| formula | system | theory | remark | result |
|---|---|---|---|---|
| the reaction SiH3Cl* → SiH2Cl* + H* on Si-terminated C54-TiSi2(111) precovered with 15.4 F per nm² | 1.36 nm² cell | harmonic transition-state theory on RPBE//rev-vdW-DF2 | the surface itself rearranges; the layer rearranges into a lower form than its reference; the layer has a lower arrangement that the search missed; the barrier may be too high, as the path starts above the reactants' lowest state; counts from the reactant's rearranged layer; the top may be too high, as its layer is in a higher form than the reactant's; may include a further rebuilding of the surface | log₁₀ of the forward rate constant kf (s⁻¹) at 200 °C -22.1; log₁₀ of the forward rate constant kf (s⁻¹) at 300 °C -16.4; log₁₀ of the forward rate constant kf (s⁻¹) at 400 °C -12.4 |
| reaction Mo(CH2CHCH2)Cp(CO)2* + O* → Mo(CH2CHCH)Cp(CO)2* + OH* on Mo(110) precovered with 9.1 O per nm² | 1.75 nm² cell | harmonic transition-state theory on RPBE//rev-vdW-DF2 | the layer rearranges into a higher form than its reference, and a lower one may exist; may be too fast, as any rise to the separated fragments isn't counted | log10 of the forward rate coefficient in s⁻¹ per surface site at 200 °C, for unit coverages of the reactants -6.1; log10 of the forward rate coefficient in s⁻¹ per surface site at 300 °C, for unit coverages of the reactants -2.8; log10 of the forward rate coefficient in s⁻¹ per surface site at 400 °C, for unit coverages of the reactants -0.5 |
| reaction CH₃CH(CH₃)OH* → CH₃C(CH₃)OH* + H* on Ru(0001) precovered with 2.9 TMM per nm² | 1.02 nm² cell, tmm: trimethylenemethane | harmonic transition-state theory on r2SCAN+rVV10//rev-vdW-DF2 | the same calculation in rev-vdW-DF2 missed its lab check on clean surfaces' barriers; may be too fast, as any rise to the separated fragments isn't counted | log₁₀ of the forward rate constant kf (s⁻¹) at 200 °C -0.1; log₁₀ of the forward rate constant kf (s⁻¹) at 300 °C 1.7; log₁₀ of the forward rate constant kf (s⁻¹) at 400 °C 3.0; log10 γ (reaction probability per gas-phase collision with the surface, no blocking by the layer, 300 °C) -10.8 |
| reaction Al(N(CH3)2)2* + ZrCpCl3* → Al(N(CH3)2)2Cl* + ZrCpCl2* on Al-terminated D023-ZrAl3(110) | - | harmonic transition-state theory on optB88-vdW//rev-vdW-DF2 | the same calculation in rev-vdW-DF2 missed its lab check on barriers | log10 of the forward rate coefficient in s⁻¹ per surface site at 200 °C, for unit coverages of the reactants 8.9; log10 of the forward rate coefficient in s⁻¹ per surface site at 300 °C, for unit coverages of the reactants 9.5; log10 of the forward rate coefficient in s⁻¹ per surface site at 400 °C, for unit coverages of the reactants 9.9; base-10 logarithm of the per-site reverse rate constant in s⁻¹ at 300 °C and unit coverages 4.8 |
| elementary step CH₂N* + * → CH₂* + N* on Ni₂Al₃(10-11) with Al termination | - | harmonic transition-state theory on r2SCAN+rVV10//rev-vdW-DF2 | the same calculation in rev-vdW-DF2 missed its lab check on barriers; a structure isn't fully relaxed | log₁₀ of the forward rate constant kf (s⁻¹) at 200 °C 4.2; log₁₀ of the forward rate constant kf (s⁻¹) at 300 °C 5.9; log₁₀ of the forward rate constant kf (s⁻¹) at 400 °C 7.1; base-10 logarithm of the per-site reverse rate constant in s⁻¹ at 300 °C and unit coverages -6.5 |
| elementary step hfac* → CF₃C(O)CC(CF₃)O* + H* over Ir(100) | hfac: hexafluoroacetylacetonate | harmonic transition-state theory on rev-vdW-DF2 | this method missed its lab check on barriers | log₁₀ of the forward rate constant kf (s⁻¹) at 200 °C 5.9; log₁₀ of the forward rate constant kf (s⁻¹) at 300 °C 7.2; log₁₀ of the forward rate constant kf (s⁻¹) at 400 °C 8.1; base-10 logarithm of the per-site reverse rate constant in s⁻¹ at 300 °C and unit coverages 4.1 |
| the reaction Al(iPr-amd)Cl2* → AlCl2* + iPr-amd* on Al/Cu-terminated θ-CuAl2(101) | iPr-amd: N,N'-diisopropylacetamidinate | harmonic transition-state theory on RPBE//rev-vdW-DF2 | the reactant is unbound in this method, so this means little | log₁₀ of the forward rate constant kf (s⁻¹) at 200 °C 0.3; log₁₀ of the forward rate constant kf (s⁻¹) at 300 °C 2.4; log₁₀ of the forward rate constant kf (s⁻¹) at 400 °C 4.0 |
| RuCl₂(CO)₂(ads) → RuCl₂(CO)(ads) + CO(ads) on mixed-terminated (Al/Ru) RuAl(110) | - | harmonic transition-state theory on RPBE//rev-vdW-DF2 | an earlier saddle may be higher | log₁₀ of the forward rate constant kf (s⁻¹) at 200 °C 10.5; log₁₀ of the forward rate constant kf (s⁻¹) at 300 °C 10.9; log₁₀ of the forward rate constant kf (s⁻¹) at 400 °C 11.3; base-10 logarithm of the per-site reverse rate constant in s⁻¹ at 300 °C and unit coverages 7.4 |
| the reaction ScI3* → ScI2* + I* on Al/Sc-terminated Al3Sc(111) precovered with 5.2 C2H5 per nm² | 1.16 nm² cell | harmonic transition-state theory on rev-vdW-DF2 | this method missed its lab check on clean surfaces' barriers; the layer rearranges into a higher form than its reference, and a lower one may exist; getting through the layer probably has a higher barrier; only an estimate, as no saddle converged; may be too fast, as any rise to the separated fragments isn't counted | log₁₀ of the forward rate constant kf (s⁻¹) at 200 °C 0.4; log₁₀ of the forward rate constant kf (s⁻¹) at 300 °C 2.4; log₁₀ of the forward rate constant kf (s⁻¹) at 400 °C 3.9; log10 γ (reaction probability per gas-phase collision with the surface, no blocking by the layer, 300 °C) -3.7 |
| Cl loss from Si₂Cl₆* to form SiCl₂SiCl₃* and Cl* on the Si-terminated (112) facet of tetragonal-phase MoSi₂ already carrying 16.9 Si adatoms per nm² | 1.24 nm² cell | harmonic transition-state theory on RPBE//rev-vdW-DF2 | the surface itself rearranges; the layer rearranges into a lower form than its reference; the layer has a lower arrangement that the search missed; counts from the reactant's rearranged layer; DFT didn't follow the whole path; may be too fast, as any rise to the separated fragments isn't counted; the reactant is unbound in this method, so this means little | log₁₀ of the forward rate constant kf (s⁻¹) at 200 °C 5.0; log₁₀ of the forward rate constant kf (s⁻¹) at 300 °C 6.2; log₁₀ of the forward rate constant kf (s⁻¹) at 400 °C 7.1 |
| reaction Hf(CH3)(NH2)Cp2* → Hf(NH2)Cp2* + CH3* on Hf/N-terminated HfN(100) | - | harmonic transition-state theory on rev-vdW-DF2 | this method missed its lab check on barriers | log₁₀ of the forward rate constant kf (s⁻¹) at 200 °C 6.8; log₁₀ of the forward rate constant kf (s⁻¹) at 300 °C 7.9; log₁₀ of the forward rate constant kf (s⁻¹) at 400 °C 8.7; base-10 logarithm of the per-site reverse rate constant in s⁻¹ at 300 °C and unit coverages 3.1 |
| surface reaction Ti(cyclo[CCHCHCHCH])(ads) → Ti(ads) + cyclo[CCHCHCHCH](ads) on TiN(100) (N/Ti termination) | - | harmonic transition-state theory on rev-vdW-DF2 | this method missed its lab check on barriers | log₁₀ of the forward rate constant kf (s⁻¹) at 200 °C -17.7; log₁₀ of the forward rate constant kf (s⁻¹) at 300 °C -12.2; log₁₀ of the forward rate constant kf (s⁻¹) at 400 °C -8.3; base-10 logarithm of the per-site reverse rate constant in s⁻¹ at 300 °C and unit coverages 8.3 |
| the reaction cyclo[CH(CH2CH3)CH2CH2CH2CH2]* → cyclo[C(CH2CH3)CH2CH2CH2CH2]* + H* on Rh(100) | - | harmonic transition-state theory on optB88-vdW//rev-vdW-DF2 | the same calculation in rev-vdW-DF2 missed its lab check on barriers | log₁₀ of the forward rate constant kf (s⁻¹) at 200 °C 5.9; log₁₀ of the forward rate constant kf (s⁻¹) at 300 °C 7.0; log₁₀ of the forward rate constant kf (s⁻¹) at 400 °C 7.9; base-10 logarithm of the per-site reverse rate constant in s⁻¹ at 300 °C and unit coverages 7.6; log10 of the reactive sticking probability at 300 °C -0.7 |
| cyclo[C(CH₃)N(CH₃)SiH₂N(CH₃)]* → cyclo[C(CH₃)N(CH₃)SiHN(CH₃)]* + H* step on NiSi(010) (mixed Ni/Si termination, axes b < a < c) | - | harmonic transition-state theory on rev-vdW-DF2 | this method missed its lab check on barriers | log₁₀ of the forward rate constant kf (s⁻¹) at 200 °C 10.8; log₁₀ of the forward rate constant kf (s⁻¹) at 300 °C 11.3; log₁₀ of the forward rate constant kf (s⁻¹) at 400 °C 11.6; base-10 logarithm of the per-site reverse rate constant in s⁻¹ at 300 °C and unit coverages 8.4 |
| reaction ScCp2Cl* + SiH3* → ScCp2* + SiH3Cl* on Sc/Si-terminated ScSi(010) (axes c < a < b) | - | harmonic transition-state theory on optB88-vdW//rev-vdW-DF2 | the same calculation in rev-vdW-DF2 missed its lab check on barriers | log10 of the forward rate coefficient in s⁻¹ per surface site at 200 °C, for unit coverages of the reactants -5.4; log10 of the forward rate coefficient in s⁻¹ per surface site at 300 °C, for unit coverages of the reactants -2.5; log10 of the forward rate coefficient in s⁻¹ per surface site at 400 °C, for unit coverages of the reactants -0.4; base-10 logarithm of the per-site reverse rate constant in s⁻¹ at 300 °C and unit coverages 11.6 |
| Co(tmeda)Cl₂* + SiH₃* → Co(tmeda)Cl* + SiH₃Cl* on the Si-terminated CoSi₂(111) surface | tmeda: tetramethylethylenediamine | harmonic transition-state theory on optB88-vdW//rev-vdW-DF2 | the same calculation in rev-vdW-DF2 missed its lab check on barriers; only an estimate, as no saddle converged | log10 of the forward rate coefficient in s⁻¹ per surface site at 200 °C, for unit coverages of the reactants 7.8; log10 of the forward rate coefficient in s⁻¹ per surface site at 300 °C, for unit coverages of the reactants 8.4; log10 of the forward rate coefficient in s⁻¹ per surface site at 400 °C, for unit coverages of the reactants 8.9 |
| the reaction SiH2(CH3)2* → SiH(CH3)2* + H* on W(110) | - | harmonic transition-state theory on optB88-vdW//rev-vdW-DF2 | the same calculation in rev-vdW-DF2 missed its lab check on barriers; it probably has a faster way to split | log₁₀ of the forward rate constant kf (s⁻¹) at 200 °C 12.5; log₁₀ of the forward rate constant kf (s⁻¹) at 300 °C 12.6; log₁₀ of the forward rate constant kf (s⁻¹) at 400 °C 12.6; base-10 logarithm of the per-site reverse rate constant in s⁻¹ at 300 °C and unit coverages 10.7; log10 of the reactive sticking probability at 300 °C 0.0 |
| reaction [CH3][N]1[SiH]2[N]([CH3])[C]12[CH3]* → cyclo[C(CH3)(NCH3)N(CH3)SiH]* on Ni(111) | - | harmonic transition-state theory on optB88-vdW//rev-vdW-DF2 | the same calculation in rev-vdW-DF2 missed its lab check on barriers; it probably has a faster way to split; only an estimate, as no saddle converged | log₁₀ of the forward rate constant kf (s⁻¹) at 200 °C -0.2; log₁₀ of the forward rate constant kf (s⁻¹) at 300 °C 1.7; log₁₀ of the forward rate constant kf (s⁻¹) at 400 °C 3.1; log10(k_−1/s⁻¹), reverse step, T = 300 °C 13.1; log10 of the reactive sticking probability at 300 °C 0.0 |
| I loss from TaI₂* to give TaI* and I* on the Al-terminated (110) facet of Al₃Ta already carrying 9.3 C adatoms per nm² | 1.4 nm² cell | harmonic transition-state theory on optB88-vdW//rev-vdW-DF2 | the same calculation in rev-vdW-DF2 missed its lab check on clean surfaces' barriers; the surface itself rearranges; the layer rearranges into a lower form than its reference; a pose with a barely broken bond is lower; an adsorbed state may be short-lived; the layer has a lower arrangement that the search missed; counts from the reactant's rearranged layer; the top may be too high, as its layer is in a higher form than the reactant's; the search may have missed a lower arrangement of the layer; may include a further rebuilding of the surface | log₁₀ of the forward rate constant kf (s⁻¹) at 200 °C 6.9; log₁₀ of the forward rate constant kf (s⁻¹) at 300 °C 7.8; log₁₀ of the forward rate constant kf (s⁻¹) at 400 °C 8.4 |
| reaction AlCpCl2* → AlCpCl* + Cl* on Al-terminated NiAl(100) | - | harmonic transition-state theory on rev-vdW-DF2 | this method missed its lab check on barriers; an adsorbate's ring lies on the surface, and has nearly left its metal | log₁₀ of the forward rate constant kf (s⁻¹) at 200 °C 9.4; log₁₀ of the forward rate constant kf (s⁻¹) at 300 °C 10.0; log₁₀ of the forward rate constant kf (s⁻¹) at 400 °C 10.4; base-10 logarithm of the per-site reverse rate constant in s⁻¹ at 300 °C and unit coverages 8.2 |
| the reaction Ru(cyclo[CH2CHCHCHCHCH])* → Ru* + cyclo[CH2CHCHCHCHCH]* on Ru/Si-terminated CsCl-type RuSi(110) precovered with 14.4 Si per nm² | 0.97 nm² cell | harmonic transition-state theory on RPBE//rev-vdW-DF2 | only an estimate, as no saddle converged | log₁₀ of the forward rate constant kf (s⁻¹) at 200 °C -7.5; log₁₀ of the forward rate constant kf (s⁻¹) at 300 °C -3.7; log₁₀ of the forward rate constant kf (s⁻¹) at 400 °C -1.0; base-10 logarithm of the per-site reverse rate constant in s⁻¹ at 300 °C and unit coverages 0.5 |
| the reaction SiH3Cl* → SiH2Cl* + H* on Si-terminated IrSi(011) (axes b < a < c) precovered with 10.2 F per nm² | 1.57 nm² cell | harmonic transition-state theory on optB88-vdW//rev-vdW-DF2 | the same calculation in rev-vdW-DF2 missed its lab check on clean surfaces' barriers; the surface itself rearranges; the layer rearranges into a lower form than its reference; an adsorbed state may be short-lived; it may split as it lands; the layer has a lower arrangement that the search missed; the saddle has no imaginary mode on a rigid slab; counts from the reactant's rearranged layer; the top may be too high, as its layer is in a higher form than the reactant's; the search may have missed a lower arrangement of the layer; may include a further rebuilding of the surface; DFT didn't follow the whole path; may be too fast, as any rise to the separated fragments isn't counted | log₁₀ of the forward rate constant kf (s⁻¹) at 200 °C 6.5; log₁₀ of the forward rate constant kf (s⁻¹) at 300 °C 7.4; log₁₀ of the forward rate constant kf (s⁻¹) at 400 °C 8.1 |